Computed values

formula & symmetry & method & result \\
\hline
CrZr30TiO15N33 & P1, No. 1 & r²SCAN & formation energy from the elements -2.3 eV per atom \\
SrRh3O6 & P21/m, No. 11 & r²SCAN & modulus of rigidity (G) 46 GPa; elastic modulus 118 GPa \\
Hf2Te13 & C2/m, No. 12 & r2SCAN+D4 & V/N 34 Å³ per atom \\
CaBi2O6 & P42/mnm, No. 136 & HSE06 & computed energy gap 0.9 eV \\